Crystal; Functional; Remark; d_min(I–Cu), adsorbate I to surface Cu [Å]; d(I–B) in the adsorbate [Å]; d(B–H) in the adsorbate [Å]
Cu(111) with adsorbed BHI2; rev-vdW-DF2; some starts fell apart, so it may be short-lived; 2.80; 2.12; 1.19